First-principles data

When Ca3Ni8In (space group R3m) is calculated with hybrid DFT (HSE06) (remark: doubtful: it includes the strain energy of another functional's geometry), the E$_{form}$ is -0.08 eV atom⁻¹.
When tetragonal AcOCl (actinium oxychloride) (space group P4/nmm) is calculated with SCAN (remark: doubtful: it includes the strain energy of another functional's geometry), the E$_{form}$ is -3.56 eV atom⁻¹.
We ran r2SCAN+rVV10 on triclinic ordered PdSe$_{0.5}$Te$_{0.75}$S$_{0.75}$ (space group P1) (remark: doubtful: it includes the strain energy of another functional's geometry) and found that its E$_{form}$ is -0.27 eV atom⁻¹.
We ran hybrid DFT (HSE06) on tetragonal EuAu$_2$Ge$_2$ (space group I4/mmm) (remark: doubtful: it includes the strain energy of another functional's geometry) and found that its E$_{form}$ is -0.49 eV atom⁻¹.
We ran PET-OMAD-S+D3(BJ) (machine-learned potential) on trigonal Al$_5$InSb$_6$ (space group P31m) and found that its E$_{form}$ is -0.02 eV atom⁻¹.
We ran SevenNet-l3i5 (machine-learned potential) on orthorhombic Ir$_2$Pd$_2$Co$_3$NiSi$_4$ (space group Fmm2) and found that its E$_{form}$ is -0.55 eV atom⁻¹.
We ran SCAN on monoclinic Si$_8$Ge$_3$C$_3$Sn$_2$ (space group Pm) (remark: doubtful: it includes the strain energy of another functional's geometry) and found that its E$_{form}$ is 0.38 eV atom⁻¹.
When monoclinic RuSnSe (space group P2$_1$/c) is calculated with MS1 (remark: doubtful: it includes the strain energy of another functional's geometry), the E$_{form}$ is -0.22 eV atom⁻¹.
We ran r2SCAN+SOC on hexagonal ScInS$_2$ (space group P6$_3$/mmc) (remark: doubtful: it includes the strain energy of another functional's geometry) and found that its E$_{form}$ is -1.53 eV atom⁻¹.
We ran DFT (PBEsol) on tetragonal ZrCrB (space group P4/nmm) and found that its E$_{form}$ is -0.48 eV atom⁻¹.
When monoclinic SnPt$_2$O$_6$ (space group C2/m) is calculated with rev-vdW-DF2, the E$_{form}$ is -0.96 eV atom⁻¹.
We ran SevenNet-l3i5 (machine-learned potential) on tetragonal ordered Ge$_{0.375}$Sn$_{0.5}$Si$_{0.125}$ (space group I$\bar{4}$2m) and found that its E$_{form}$ is 0.04 eV atom⁻¹.
When orthorhombic LiBa$_2$Sr$_2$B$_3$N$_6$ (space group Fmmm) is calculated with hybrid DFT (HSE06), the E$_{form}$ is -1.11 eV atom⁻¹.
We ran DFT (PBEsol) on rhombohedral KInCl$_3$ (space group R3) and found that its E$_{form}$ is -1.46 eV atom⁻¹.
We ran DFT (PBEsol) on orthorhombic CaTi$_2$O$_4$ (space group Cmcm) and found that its E$_{form}$ is -3.07 eV atom⁻¹.
We ran rev-vdW-DF2 on Zr2Pt2Te3Se5 (space group Pm) and found that its E$_{form}$ is -0.79 eV atom⁻¹.
We ran hybrid DFT (HSE06) on rhombohedral Al$_2$B$_5$N$_5$As$_2$ (space group R3m) (remark: doubtful: it includes the strain energy of another functional's geometry) and found that its E$_{form}$ is -0.42 eV atom⁻¹.
We ran optB88-vdW on tetragonal Ir$_3$Rh$_5$ (space group P4/mmm) (remark: doubtful: it includes the strain energy of another functional's geometry) and found that its E$_{form}$ is 0.00 eV atom⁻¹.
We ran MACE-MPA-0 (machine-learned potential) on monoclinic Fe$_2$Pt$_2$Cu$_5$Ni (space group Pm) and found that its E$_{form}$ is 0.00 eV atom⁻¹.
When PtSe (space group P42/m) is calculated with DFT (PBEsol), the E$_{form}$ is -0.28 eV atom⁻¹.
We ran optPBE-vdW on TiNb2As (space group I-4) (remark: doubtful: it includes the strain energy of another functional's geometry) and found that its E$_{form}$ is -0.47 eV atom⁻¹.
We ran DFT (PBEsol) on monoclinic ordered Cd$_{0.8}$Hg$_{0.2}$S$_{0.4}$Se$_{0.6}$ (space group Cm) and found that its E$_{form}$ is -0.50 eV atom⁻¹.
We ran DFT (PBEsol) on triclinic CsLaTeS (space group P1) and found that its E$_{form}$ is -1.66 eV atom⁻¹.
When monoclinic Sb$_2$Se$_3$ (antimony selenide) (space group P2$_1$/m) is calculated with SOGGA (remark: doubtful: it includes the strain energy of another functional's geometry), the E$_{form}$ is -0.21 eV atom⁻¹. Measurements on Sb2Se3 (Pnma) find a formation enthalpy of -30.5 kcal/mol (298 K, high-temperature calorimetry).